{"formula": "hexagonal La2O3", "sg": "P-3m1", "case": "vacancy of La, charge 0, spin 1/2, about C1 symmetry", "xc": "HSE06", "remark": "a lower, rearranged state exists; the state is in doubt", "net spin on all the La atoms [electrons]": 0.00, "net spin on all the O atoms [electrons]": 1.00}